[DFT-HSE06] Ag8OF6 (space group No. 148): electronic permittivity = 4.57, refractive index = 2.14, birefringence = 0.109, reflectance below the gap = 0.131, electronic polarisability = 29.1 Å³ per formula unit
[r2SCAN + spin-orbit coupling] magnesium scandium selenide spinel, n-type conduction: Seebeck coefficient at 300 K (doping 1e+18 per cm³) = -411 μV/K, Seebeck coefficient at 300 K (doping 1e+19 per cm³) = -221 μV/K, Seebeck coefficient at 300 K (doping 1e+20 per cm³) = -84 μV/K, Seebeck coefficient at 300 K (doping 1e+21 per cm³) = -48 μV/K
[DFT-r2SCAN] SrPtSi3 (space group No. 107): resistivity at 300 K (a) = 21 μΩ cm, resistivity at 300 K (c) = 30 μΩ cm
[DFT-r2SCAN] hexagonal nickel monoselenide, T = 300 K: cubic forces at classical thermal displacements percent of harmonic = 20, four phonon percent of heat carrying phonons scattering = 15, tunnelling percent of conductivity = 3
[r2SCAN+U and HSE06] Mn2VO3(PO4) (space group Cm): elastic constant (C11) = 87.4 GPa, elastic constant (C12) = 70.3 GPa, elastic constant (C13) = 91.9 GPa, elastic constant (C22) = 152 GPa, elastic constant (C23) = 101 GPa, elastic constant (C33) = 177 GPa
[DFT-r2SCAN] ZnAlBS4 (space group No. 82), T = 300 K: median free path (heat carriers) = 200 nm, median speed (heat carriers) = 3.5 km/s, median lifetime (heat carriers) = 55 ps
[DFT-r2SCAN] Ti4C3N (space group No. 166): plasma energy = 4.4 eV, root mean square Fermi speed = 0.67 ×10⁶ m/s, states of both spins at Fermi level = 0.16 per eV per atom, electron phonon coupling lambda = 0.25, transport electron phonon coupling = 0.31, phonon energy below which half of the transport coupling lies = 45 meV
[DFT-r2SCAN] CaMg4S5 (space group No. 12), T = 300 K: lattice thermal conductivity = 5.9 W/(m K), isotopically pure lattice thermal conductivity = 6.0 W/(m K), lattice thermal conductivity in 100 nm grains = 4.6 W/(m K), lattice thermal diffusivity = 2.9 mm²/s, isochoric heat capacity = 2.01 MJ/(m³ K), heat capacity weighted anharmonic linewidth percent of frequency = 1.7
[DFT-r2SCAN] Ag3VSe3S (space group No. 160): refractive indices for light polarised (across c) = 2.450, refractive indices for light polarised (along c) = 2.503
[DFT-r2SCAN] BaPd(SeO3)2 (space group C2/c), at 300 K: lattice thermal conductivity (a) = 0.89 W/(m K), lattice thermal conductivity (b) = 1.8 W/(m K), lattice thermal conductivity (c) = 1.4 W/(m K)
[DFT-r2SCAN] Zn2Sn2AsP3 (space group No. 5): largest shear thickness coupling k2 = 0.0 %, largest clamped film e31f = 0.08 C/m², largest harvesting figure = 0.1 GPa
[r2SCAN + spin-orbit coupling] Sm3GaC (space group No. 221), holes (remark: The undoped crystal's own electrons and holes change the coefficient by 10 μV/K or more up to 10²⁰ per cm³ at 300 K, up to 10²¹ at 600 K and up to 10²¹ at 900 K, and the second set's often at heavier doping and lower temperature too. Those values hang on the overlap, and on giving electrons and holes the same relaxation time. r2SCAN can close a real gap): highest power factor over relaxation time (300 K) = 15 ×10¹⁰ W/(m K² s), highest power factor over relaxation time (600 K) = 35 ×10¹⁰ W/(m K² s), highest power factor over relaxation time (900 K) = 37 ×10¹⁰ W/(m K² s)
[r2SCAN+rVV10 and r2SCAN] Zn3BeTe4 (space group No. 215) (remark: signs depend on the cell's orientation): piezoelectric strain coefficient (d14) = -2.1 pC/N
[r2SCAN+rVV10] NH4(HF)4F (space group No. 88): rms displacement along one axis at 0 K (N) = 0.080 Å, rms displacement along one axis at 0 K (H) = 0.146 Å, rms displacement along one axis at 0 K (F) = 0.087 Å
[DFT-r2SCAN] K3Tb(PO4)2 (space group P21/m): nearest neighbours (P–O) = 1.53 Å, nearest neighbours (Tb–O) = 2.26 Å, nearest neighbours (K–O) = 2.59 Å
[r2SCAN+U] Mg3VO4 (space group No. 13), T = 300 K: frequency below which heat is carried in 100 nm grains (50%) = 181 cm-1, frequency below which heat is carried in 100 nm grains (90%) = 347 cm-1
[DFT-r2SCAN] rutile MgF2 (space group P42/mnm): specific heat at 300 K = 0.981 J/(g K)
[r2SCAN+U] perovskite dysprosium orthochromite, T = 600 K: cubic forces at classical thermal displacements percent of harmonic = 19, four phonon percent of heat carrying phonons scattering = 14, tunnelling percent of conductivity = 11
[r2SCAN+rVV10] Ba5TeSe4 (space group No. 71), T = 300 K: lattice thermal conductivity within one 100 nm grain (a) = 3.6 W/(m K), lattice thermal conductivity within one 100 nm grain (b) = 3.5 W/(m K), lattice thermal conductivity within one 100 nm grain (c) = 2.6 W/(m K)
[DFT-r2SCAN] CaYP7O20 (space group C2/c): highest phonon frequency = 1384 cm-1, mean phonon frequency = 530 cm-1, Debye temperature of the mean phonon frequency = 1017 K, widest phonon gap = 136 cm-1, zero point energy = 98.6 meV/atom, isochoric specific heat at 298 K = 0.680 J/(g K)
[DFT-r2SCAN] MgZnSeS (space group P3m1): isochoric specific heat at 298 K = 0.454 J/(g K)
[DFT-r2SCAN] GePN3 (space group No. 4): powder d = 4.17 pm/V, largest d with pump and harmonic polarised alike = 6.41 pm/V, Miller ratio = 0.110 pm/V
[r2SCAN + spin-orbit coupling] ditin trisulfide (space group No. 11), n-type conduction (remark: The undoped crystal's own electrons and holes change the coefficient by 10 μV/K or more up to 10¹⁸ per cm³ at 600 K and up to 10¹⁹ at 900 K, and the second set's often at heavier doping and lower temperature too. Those values hang on the gap, and on giving electrons and holes the same relaxation time. r2SCAN usually makes a gap too narrow. HSE06 gives these bands a gap of 0.95 eV): highest power factor over relaxation time (300 K) = 12 ×10¹⁰ W/(m K² s), highest power factor over relaxation time (600 K) = 38 ×10¹⁰ W/(m K² s), highest power factor over relaxation time (900 K) = 62 ×10¹⁰ W/(m K² s)
[DFT-r2SCAN] ε-oxovanadium(V) phosphate (space group No. 9), T = 600 K: median speed (heat carriers along the worst direction) = 1.8 km/s, median lifetime (heat carriers along the worst direction) = 1.8 ps